Calculated properties

Experimentally, ZnGeP2 (I-42d) has a smallest direct gap of 2.37 eV (chalcopyrite, 300 K, A transition, pseudodirect material). Within HSE06, chalcopyrite-type ZnGeP2 is found to have a computed E_g (direct) of 2.060 eV. Within TASK, GeSi3 (space group Pmmn) (-1.5% biaxial strain in the (001) plane) is found to have a computed E_g (direct) of 1.274 eV. ZrSe3 (space group P2_1/m) (+1% uniaxial strain along [010]) was studied in HSE06+D3(BJ), where its computed E_g (direct) equals 1.168 eV, its energy relative to the unstrained structure equals 0.910 meV atom⁻¹ and its uniaxial stress (tension positive) equals 1.297 GPa. Within HSE12s, CaAg2Se2 (space group I4/mmm) (on the lattice of SrAg2Se2) is found to have a computed E_g (direct) of 0.988 eV and a median photon energy hν for optical transitions of 4.105 eV.